Computed values

## Ti6AgGe (P-6m2, No. 187), constrained to the Ti6AgSn lattice
DFT-PBEsol results
remark: doubtful: the average over energy may be far from the value at the Fermi level itself, and can even change the other way
density of states within about 0.2 eV of the Fermi level: 1.200 states/eV per atom